DFT results

## cubic MnHg3Se4 (P-43m), -0.5% biaxial strain in the (111) plane
DFT-PBEsol results
mean in-plane stress, positive in tension: -0.399 GPa

## Zr3MoC4 (I4/mmm)
TASK results
density of states within about 0.2 eV of the Fermi level: 0.331 states/eV per atom

## triclinic C18H16N4O2 (P-1), at 2 GPa
HSE06+D3(BJ) results
remark: doubtful
hole mass (harmonic mean over directions): 3.362 m_e

## hexagonal RbAs4N3O6 (P6/mmm)
HSE06+D3(BJ) results
remark: doubtful: it includes the strain energy of another functional's geometry
formation energy: -0.96 eV/atom

## cubic Zr4BN3 (Pm-3m), at 4 GPa
DFT-r2SCAN results
theoretical band gap: 0.00 eV

## CS14 (R-3m), at 4.5 GPa
rVV10 results
remark: without LO-TO splitting
highest zone-center phonon: 1486 cm-1

## monoclinic K2In2S3Te (C2)
DFT-r2SCAN results
remark: without LO-TO splitting
highest zone-center phonon: 340 cm-1

## rhombohedral KScSSe (R3m)
SCAN+rVV10 results
theoretical smallest direct gap: 2.526 eV

## Y2MnS4 (Fd-3m), +1% uniaxial strain along [001]
PBEsol+DMFT results
largest lasting moment of a d shell in the paramagnet: 4.747 μB
largest instantaneous moment of a d shell: 4.774 μB

## wurtzite CdSe (P63mc)
DFT-HSE06 results
electron effective mass: 0.11 m_e
experiment: electron mass 0.13 m_e (at Γ)

## monoclinic NaCuMnSe2 (Cm), -1.6% biaxial strain in the (001) plane
MACE-MPA-0 (machine-learned potential) results
volume: 21.0 Å³/atom

## trigonal InAl5P2As4 (P3m1), at 2 GPa
MS1 results
electron effective mass: 0.35 m_e

## InGaO3 II, +1.5% shear strain between [1-100] and [0001]
M06-HF results
theoretical band gap: 11.35 eV
experiment: unstrained InGaO3 (β-Ga2O3 type, C2/m): band gap 3.3 eV (approximate)

## rhombohedral Pb4GeS2Se3 (R-3m), -1.5% biaxial strain in the (11-20) plane, other dimensions held
DFT-HSE06 results
theoretical band gap: 0.48 eV

## monoclinic NaCrO2 (C2/m), on the lattice of InCrO2
DFT-HSE06 results
largest spin moment on one atom: 2.855 μB

## tetragonal Ti8LiPdZn2 (I4/mmm)
DFT-PBEsol results
volume: 15.7 Å³/atom

## MgCo2BiO6 (R3), at 12 GPa
DFT-r2SCAN results
volume: 9.5 Å³/atom

## HfFe2B2 (I4/mmm), +1.5% biaxial strain in the (001) plane
DFT-PBEsol results
density of states within about 0.4 eV of the Fermi level: 0.651 states/eV per atom
largest spin moment on one atom: 1.317 μB
magnetocrystalline anisotropy (positive for an easy axis): 0.070 meV/atom
magnetocrystalline anisotropy per volume (positive for an easy axis): 1.085 MJ/m³
orbital moment of the most magnetic element: 0.034 μB
mean in-plane stress, positive in tension: 7.352 GPa

## Co4ZnSi3 (R3), -2.4% biaxial strain in the (0001) plane
DFT-r2SCAN results
volume: 10.7 Å³/atom

## rhombohedral Pb2Mg2SnSe5 (R3m)
PET-MAD-S 1.6 (machine-learned potential) results
volume: 25.5 Å³/atom

## In2Al4As5P (P3m1)
evGW0@r²SCAN results
theoretical band gap: 1.73 eV

## trigonal Al6N2P3As (P3m1), +2% biaxial strain in the (0001) plane, other dimensions held
DFT (LDA) results
energy relative to the unstrained cell: 9.216 meV/atom
mean in-plane stress, positive in tension: 4.255 GPa

## trigonal CdO (P3_221), on the lattice of HgO
MVS results
density of states within about 0.4 eV of the Fermi level: 0.123 states/eV per atom

## TiZrTaSe6 (P3m1), +3% biaxial strain in the (0001) plane
DFT (LDA) results
density of states within about 0.2 eV of the Fermi level: 0.474 states/eV per atom

## orthorhombic SrCa2MoN4 (Pmn2_1)
DFT-HSE06 results
theoretical smallest direct gap: 3.736 eV
median energy of the optical transitions: 7.290 eV

## cubic TaIrCu4 (F-43m)
DFT-PBEsol results
Poisson's ratio (Hill average): 0.314
longitudinal speed of sound in a polycrystal: 5.166 km/s
transverse speed of sound in a polycrystal: 2.693 km/s
elastic Debye temperature: 387.3 K

## Cs3K3Bi2 (P3m1)
DFT-HSE06 results
formation energy: -0.42 eV/atom

## orthorhombic FeRhNi4 (Amm2)
DFT-r2SCAN results
density of states within about 0.2 eV of the Fermi level: 0.749 states/eV per atom
spin polarisation near the Fermi level: -68.77 %
largest spin moment on one atom: 3.100 μB

## Sc2S2Se (Immm)
DFT-r2SCAN results
volume: 22.9 Å³/atom

## monoclinic NbSn2Se2S4 (C2/m), +1.5% biaxial strain in the (001) plane
HSE06+D3(BJ) results
theoretical band gap: 0.00 eV

## Hf2Ir3Ni4 (C2/m)
DFT-PBEsol results
density of states within about 0.2 eV of the Fermi level: 0.922 states/eV per atom

## tetragonal PtB (I4/mmm), +3.6% shear strain between [110] and [001]
PET-OMat-S (machine-learned potential) results
energy relative to the unstrained cell: 2.897 meV/atom
shear stress: 1.841 GPa